Calculations on diffusion of the pair of substitutional As and a vacancy on Si sites along the Σ11 (113)[1-10] symmetric tilt grain boundary in fluorite NiSi2 with RPBE (remark: not checked against measurements) yield a defect formation energy at the boundary minus that of the same defect in bulk NiSi2 of -0.94 eV.